O2 adsorbed on Ru(0001) precovered with 1.9 (MeCp) per nm², 1.59 nm² cell by optB88-vdW//rev-vdW-DF2 (remark: the same calculation in rev-vdW-DF2 missed its lab check on clean surfaces; an adsorbed state may be short-lived) → binding energy to the surface (negative if bound) -2.28 eV